At the r²SCAN on HSE06 geometries level, the point defect Co$_{\mathrm{Ge}}$ in rutile germanium dioxide (charge 0, spin 1/2, about D2h symmetry, nucleus: O with 3 Ge at 1.88 to 1.91 Å, 3.92 Å from the atom with the most spin, mean of 8 alike) (remark: in a test radical the isotropic part was over 25% off the all-electron value) shows an isotropic ¹⁷O hyperfine coupling a of -0.42 MHz and an axial ¹⁷O hyperfine coupling b (A∥ = a + 2b) of -0.62 MHz.